Calculations on K2GeBr6 in Fm-3m with r2SCAN yield an energy per atom referenced to the P4/mnc structure of 4.02 meV atom⁻¹.